{"formula": "lithium protactinium oxide Li3PaO4", "sg": "#223", "xc": "r2SCAN meta-GGA", "bulk modulus B [GPa]": 174}
{"formula": "copper tungsten telluride Cu2WTe4", "sg": "#121", "xc": "r2SCAN meta-GGA", "bulk modulus B [GPa]": 19}